Compound; System; Functional; Root-mean-square orbital radius r_rms of the excess electron (relaxed anion) [Å]
gaseous PtMe2(PMe3); name: dimethyl(trimethylphosphine)platinum; ωB97M-V//ωB97X-D3(BJ); 2.4